When an MFM capacitor at 0 V (ferroelectric: tetragonal P4mm PbTiO3 (001), both electrodes: Cr (001)) (17 cation planes thick, ending in PbO, bcc Cr strained to fit the film, abrupt single-domain model, at the interface that the polarization points toward) is calculated with r2SCAN+rVV10 (remark: not checked against measurements), the areal density of O(film)–Cr(electrode) contacts is 6.6 per nm², the minimum O(film)–Cr(electrode) interatomic distance d_min is 1.99 Å, the average O–Cr contact length (O in the film, Cr in the electrode) is 1.99 Å, the areal density of Pb(film)–Cr(electrode) contacts is 33.2 per nm², the minimum Pb(film)–Cr(electrode) interatomic distance d_min is 2.58 Å and the average Pb–Cr contact length (Pb in the film, Cr in the electrode) is 3.21 Å.